Computed values

| Compound | Space group | Case | Functional | Remark | Interaction energy of the pair (negative for attraction) [eV] |
|---|---|---|---|---|---|
| Al6Pt9Pd | Pm | long dopant–dopant distance | EAM (force field) | - | 0.018 |
| LuCd8S9 | R3m | far pair | PBEsol | doubtful | 0.312 |
| Ga6Cu5ScSi | Cm | two solute atoms near each other | HSE06 | doubtful: it includes the strain energy of another functional's geometry | 0.118 |
| Ta4Ca4SO13 | P1 | two solute atoms near each other | r²SCAN | doubtful: the cell isn't fully relaxed | -0.540 |
| TiSn3SAsSe6 | Cm | far pair | r2SCAN+D3(BJ) | doubtful: it includes the strain energy of another functional's geometry | 0.062 |
| Zn3Rb6PTe5 | P-1 | long dopant–dopant distance | SevenNet-l3i5 (machine-learned potential) | - | -0.004 |
| Zn25Fe2Se27 | R3m | far pair | MACE-MPA-0 (machine-learned potential) | doubtful: the cells may differ in a second way, such as a distortion that only some of them made, so their differences needn't come from the stated change | -0.014 |
| Ga19Al2Cu3Ba6 | P2 | long dopant–dopant distance | MACE-MPA-0 (machine-learned potential) | - | 0.128 |
| Rb2I2Cl11F | P1 | middle impurity pair | PBE0 | doubtful: it includes the strain energy of another functional's geometry | -0.032 |
| BiSc7Te2Se2 | P1 | middle impurity pair | optB86b-vdW | doubtful: it includes the strain energy of another functional's geometry | -1.637 |
| Ga3In9SbSe11 | Cm | two solute atoms near each other | r2SCAN+D4 | doubtful: the reference from which the result counts may be unsound | -0.296 |
| Cs4LiNi5S8 | P1 | middle pair | r2SCAN+rVV10 | doubtful: it includes the strain energy of another functional's geometry | -0.015 |
| Nb2Si25C27 | Imm2 | close pair | PBEsol | - | -0.462 |
| V7ScTa4 | C222_1 | middle impurity pair | SCAN+rVV10 | doubtful: it includes the strain energy of another functional's geometry | -0.423 |
| W8Ge2GaSi13 | Cm | middle pair | r²SCAN | doubtful: the reference from which the result counts may be unsound | 0.259 |
| Sn5AlZr10 | C2 | middle impurity pair | r2SCAN+SOC | doubtful: it includes the strain energy of another functional's geometry | 0.034 |
| ordered Zr3NiSi2.5Ge0.5 | P1 | long dopant–dopant distance | CHGNet 0.3.0 (machine-learned potential) | - | -0.011 |
| Y4IrSi7 | Cmmm | close pair | PBEsol | doubtful | 2.889 |
| ordered Sr1.5Ca7.5BiTe8 | C2/m | middle impurity pair | HSE06 | doubtful: it includes the strain energy of another functional's geometry | -0.256 |
| PbCa10Sb5 | Amm2 | long dopant–dopant distance | PET-OMat-S (machine-learned potential) | - | 0.017 |
| Hg9Cd3Mg3P2Te13 | Cm | two solute atoms near each other | CHGNet 0.3.0 (machine-learned potential) | - | -0.174 |
| PbMg5Ge6O18 | P1 | two solute atoms near each other | PBEsol | doubtful: the reference from which the result counts may be unsound | -1.048 |
| Mg6Cd9Bi2Se13 | Cm | far pair | BEEF-vdW | doubtful: it includes the strain energy of another functional's geometry | 0.427 |
| W15Pd | Cmmm | middle impurity pair | HSE06 | doubtful: it includes the strain energy of another functional's geometry | -0.135 |
| WSc6Si7 | P-1 | two solute atoms near each other | r²SCAN | - | -0.188 |
| Ti4CoRu5Ir2Al4 | Imm2 | middle pair | r2SCAN+SOC | doubtful: it includes the strain energy of another functional's geometry | 0.165 |
| Ga5NbSe9 | P1 | two solute atoms near each other | PBEsol | - | -1.594 |
| Li5C9PO10 | Cm | middle impurity pair | r²SCAN | - | -1.396 |
| TiZrHf3Se9Cl | - | sheet, long dopant–dopant distance | HSE06 | doubtful: it includes the strain energy of another functional's geometry | 0.101 |
| WHf11O3 | P1 | long dopant–dopant distance | HSE06 | doubtful: it includes the strain energy of another functional's geometry | -0.035 |
| PdCu7Sr8 | Amm2 | two solute atoms near each other | r2SCAN+SOC | doubtful: it includes the strain energy of another functional's geometry | 0.222 |
| Cu14Au19Pt2 | P1 | two solute atoms near each other | r2SCAN+SOC | doubtful: it includes the strain energy of another functional's geometry | 0.002 |